Q: What does r2SCAN meta-GGA give for D022 TiAl3 (P = 9 GPa)?
A: The ρph(300 K) in the ab plane is 7.616 μΩ·cm, the 300 K lattice-scattering resistivity along c is 8.192 μΩ·cm, the EPC constant λ is 0.151 and the electron mean free path λ (300 K) is 18.90 nm.
Measurements on TiAl3 (I4/mmm) find a resistivity of 20 μΩ cm (film, approximate value).

Task: estimate the PET-MAD-S 1.6 (machine-learned potential) result for I4 K2 Mg1 (I4/mmm, No. 139).
Answer: E_f -1.60 eV/atom

Q: What does PET-OMAD-S (machine-learned potential) give for Lu (P63/mmc, No. 194) (remark: without LO-TO splitting)?
A: The highest Γ-point phonon frequency is 112 1/cm.

Task: estimate the DFT (PBEsol) result for WCu (P4/nmm) (remark: without LO-TO splitting).
Answer: highest Γ-point phonon frequency 225 1/cm

Task: estimate the DFT (PBEsol) result for NiSi2 (Fm-3m) (at 15 GPa).
Answer: a 5.251 Å, volumetric mass density 5.270 g/cc, nearest-neighbor distance averaged over all atoms 2.274 Å, shortest Si–neighbor distance in the first coordination shell 2.274 Å, maximum distance from Si to its first-shell neighbors 2.274 Å and relative volume change -7.552 %
Experimentally, NiSi2 (C1, Fm-3m) at ambient pressure has a density of 4.859 g/cm³ (X-ray). Experimentally, NiSi2 (fluorite, Fm-3m) at ambient pressure has a = 5.39 Å.

Task: estimate the revPBE result for C1 N1 Nb1 W1 (P3m1, No. 156).
Answer: N(E) within ~0.2 eV of EF 0.260 states/eV per atom and Fermi velocity averaged over the Fermi surface 3.791 10⁵ m/s

Task: estimate the DFT (PBEsol) result for hcp Re (P63/mmc, No. 194) (P = 6 GPa).
Answer: a 2.737 Å, c 4.423 Å, volumetric mass density 21.55 g/cc, nearest-neighbor distance averaged over all atoms 2.718 Å, shortest Re–neighbor distance in the first coordination shell 2.718 Å and maximum distance from Re to its first-shell neighbors 2.737 Å
As measured, Re (hcp, P63/mmc) at ambient pressure has a density of 21.02 g/cm³ (293 K). As measured, Re (hexagonal close-packed, P63/mmc) at ambient pressure has a = 2.758, c = 4.454 Å.

Task: estimate the DFT (PBEsol) result for NaCl-type LaS (biaxially strained by +1% in the (001) plane).
Answer: ρph(300 K) in the ab plane 15.29 μΩ·cm, 300 K lattice-scattering resistivity along c 14.03 μΩ·cm, EPC constant λ 0.368 and electron mean free path λ (300 K) 7.912 nm
Experimentally, unstrained LaS (NaCl type, Fm-3m) has a resistivity of 30 μΩ cm. Experimentally, unstrained LaS (cubic, Fm-3m) has a resistivity of 25 μΩ cm.

Task: estimate the DFT (PBEsol) result for LaNi2B2C (I4/mmm).
Answer: E_f -0.47 eV/atom

Q: What does DFT (PBEsol) give for L11 PtCu (R-3m) (at 10 GPa)?
A: The average volume per atom is 12.9 Å³/atom.

Q: What does DFT-LDA give for magnesite (MgCO3) (R-3c, No. 167)?
A: The calculated band gap Eg is 5.06 eV.

Q: What does DFT (PBEsol) give for Be1 Cd1 S1 Se1 (P3m1, No. 156)?
A: The calculated band gap Eg is 1.01 eV.